First-principles data

As1 Au1 S4 (space group P-1), neutral Au vacancy defect (site 1 of 2), 36-atom supercell
functional: DD-PBE0
remark: doubtful
calculated maximum bandgap in the neighbourhood of the Fermi energy: 1.497 eV

N1 Ta1 (space group I4_1md), substitutional S impurity at the N site, 1 out of 18
functional: hybrid DFT (HSE06)
remark: doubtful: the k-points may have missed a band edge, or a crossing of bands
calculated maximum bandgap in the neighbourhood of the Fermi energy: 0.729 eV
calculated energy of the lowest unoccupied state relative to the highest occupied state: 0.000 eV
experiment: undoped N1 Ta1 (ε, hexagonal, P-62m): band gap 0 eV (a metal, no gap)

Sr2Bi2O2Te3 (space group C2/m)
functional: hybrid DFT (HSE06)
calculated maximum bandgap in the neighbourhood of the Fermi energy: 1.338 eV
calculated energy of the lowest unoccupied state relative to the highest occupied state: 1.338 eV

delafossite LaCuO2 (space group R-3m), Mo substituting for La, 1 in 13
functional: DD-r2SCANH
remark: doubtful
calculated maximum bandgap in the neighbourhood of the Fermi energy: 3.049 eV

Ge1 H2 K3 N1 O3 (space group P-1), substitutional Bi impurity at the Ge site, 1 out of 4
functional: DFT (PBEsol)
calculated maximum bandgap in the neighbourhood of the Fermi energy: 1.878 eV
calculated energy of the lowest unoccupied state relative to the highest occupied state: 0.410 eV

chalcopyrite CuGaTe2, substitutional As impurity at the Ga site, 1 out of 8
functional: CAM-B3LYP
calculated maximum bandgap in the neighbourhood of the Fermi energy: 3.171 eV
calculated energy of the lowest unoccupied state relative to the highest occupied state: 3.171 eV
experiment: undoped CuGaTe2 (chalcopyrite, I-42d): band gap 1.23 eV

Al2Si2O7 (space group P21/c), neutral Si-on-Al antisite, 44-atom cell
functional: r2SCAN+D4
calculated maximum bandgap in the neighbourhood of the Fermi energy: 2.851 eV
calculated energy of the lowest unoccupied state relative to the highest occupied state: 1.762 eV

Al7As3Sb4 (space group R3m), neutral Sb-on-As antisite (site 3 of 3), 42-atom cell
functional: PBEsol+D3(BJ)
calculated maximum bandgap in the neighbourhood of the Fermi energy: 0.529 eV
calculated energy of the lowest unoccupied state relative to the highest occupied state: 0.529 eV

zinc blende BP (space group F-43m), substitutional Cu impurity at the B site, doped with 3.7% copper
functional: hybrid DFT (HSE06)
remark: doubtful: the moment doesn't fit the electron count, so bands are partly filled on this k-mesh
calculated maximum bandgap in the neighbourhood of the Fermi energy: 0.800 eV
calculated energy of the lowest unoccupied state relative to the highest occupied state: 0.000 eV
cell spin magnetic moment: 1.25 μB
maximum site-projected spin moment: 0.225 μB
experiment: undoped BP (F-43m): band gap 2.0 eV (298 K)

KTaO3 (space group Pm-3m), Ir substituting for Ta, 1 in 7
functional: hybrid DFT (HSE06)
calculated maximum bandgap in the neighbourhood of the Fermi energy: 1.841 eV
calculated energy of the lowest unoccupied state relative to the highest occupied state: 0.948 eV
cell spin magnetic moment: 2 μB
maximum site-projected spin moment: 1.175 μB
experiment: KTaO3 (Pm-3m): band gap 3.6 eV (n-type)

In2 K4 O7 P1 Sc2 (space group P1), middle dopant–dopant configuration
functional: HSE12s
calculated maximum bandgap in the neighbourhood of the Fermi energy: 2.477 eV
calculated energy of the lowest unoccupied state relative to the highest occupied state: 2.477 eV

Pb3TiSn2O9 (space group P3m1)
functional: DD-r2SCANH
calculated maximum bandgap in the neighbourhood of the Fermi energy: 4.216 eV
calculated energy of the lowest unoccupied state relative to the highest occupied state: 4.216 eV